Computed values

YbMn2SbBi [P3m1, no. 156] was studied in MACE-MPA-0 (machine-learned potential), where its enthalpy of formation equals -0.12 eV per atom.

CaOsO3 [I4/mcm, no. 140] (+2.25% [110] uniaxial strain) was studied in PET-MAD-S 1.6 (machine-learned potential), where its energy difference ΔE with respect to the unstrained lattice equals 3.257 meV per atom and its uniaxial stress (+ tensile, − compressive) equals 3.868 GPa.